{"compound": "In5Ag4Au3", "space_group": "Cm", "method": "GGA-PBEsol", "electronic density of states near the Fermi level (within about 0.4 eV) [states/eV per atom]": 0.277}
{"compound": "BiZr2O2", "space_group": "I4/mmm", "system": "neutral bismuth vacancy, 25-atom cell, from the pure elements", "method": "PET-OMat-S (machine-learned potential)", "formation energy [eV]": 1.8}
{"compound": "Pt9Sc2Y", "space_group": "P4/mmm", "system": "neutral scandium vacancy, 24-atom cell", "method": "r²SCAN", "average displacement of first-nearest-neighbor atoms away from the defect site [angstrom]": -0.050, "maximum host-atom displacement Δr_max [angstrom]": 0.107}
{"compound": "Zn2NiPd3", "space_group": "Cmmm", "method": "r²SCAN", "remark": "doubtful", "V/N [Å3/atom]": 14}
{"compound": "IrCaSr3O6", "space_group": "R-3c", "system": "sulfur incorporated on the oxygen sublattice, 1 in 24", "method": "GGA-PBEsol", "ΔE_sub [eV]": 2.6}
{"compound": "Al3In2RhY3", "space_group": "P-62m", "method": "r²SCAN+SOC", "formation energy [eV/atom]": -0.8}
{"compound": "NbTa2CN2", "space_group": "P3m1", "system": "phosphorus incorporated on the nitrogen sublattice (next to 6 Ta), 1 in 8", "method": "GGA-PBEsol", "ΔE_sub [eV]": 2.8}
{"compound": "AgTlS", "space_group": "Pnma", "system": "(010) surface, 6.5 Å film", "method": "HSE06", "theoretical smallest direct gap [eV]": 1.738}
{"compound": "Sn6Mn6Lu", "space_group": "P6/mmm", "system": "lead incorporated on the tin sublattice (site 2 of 3), 1 in 18", "method": "r²SCAN+rVV10", "electronic density of states near the Fermi level (within about 0.4 eV) [states/eV per atom]": 0.647, "spin polarization near E_F [%]": -42.88, "net spin magnetic moment per cell [μB]": 62.71, "largest on-site spin moment [μB]": 3.821}
{"compound": "Ag4Sr2SbAs3", "space_group": "C222", "system": "germanium incorporated on the arsenic sublattice (8-fold site), 1 in 9", "method": "BEEF-vdW", "electronic density of states near the Fermi level (within about 0.4 eV) [states/eV per atom]": 0.274}
{"compound": "GaHgTeI", "space_group": "P3m1", "method": "rVV10", "m_e* [m_e]": 0.13}
{"compound": "In2S3", "space_group": "P21/m", "system": "(100) surface, 12.4 Å film", "method": "r²SCAN", "electron affinity [eV]": 5.7}